1. gaseous IrH(Me-amd)(SiH3)(CO), Me-amd: N,N'-dimethylacetamidinate: ωB97X-D3(BJ) total dipole moment 5.22 D
2. neutral B atom interacting with a neutral Tl atom in vacuum, lowest state found, a positive value means Tl is the positive end of the dipole: scalar-relativistic r2SCAN electric dipole moment at an internuclear distance of 1.1 Å 0.89 D, electric dipole moment at an internuclear distance of 1.2 Å 1.24 D, electric dipole moment at an internuclear distance of 1.3 Å 1.47 D, electric dipole moment at an internuclear distance of 1.4 Å 1.62 D, electric dipole moment at an internuclear distance of 1.5 Å 1.70 D, electric dipole moment at an internuclear distance of 1.6 Å 1.76 D